Calculated properties

1. orthorhombic WRu2VC4 [Pmm2, orthorhombic]: DFT (PBEsol) formation energy from the elements 0.0 eV/atom
2. tetragonal BaZnGa2Ge [I-4m2, tetragonal]: DFT (PBEsol) formation energy from the elements -0.4 eV/atom